Simulation summary

Q: What does WC give for Hf6ZrTiN2 (hafnium zirconium titanium nitride) (Fm-3m, no. 225) (remark: doubtful: it includes the strain energy of another functional's geometry)?
A: The mixing energy relative to Hf3ZrN and Hf3TiN in the Pm-3m structure is 7.816 meV per atom.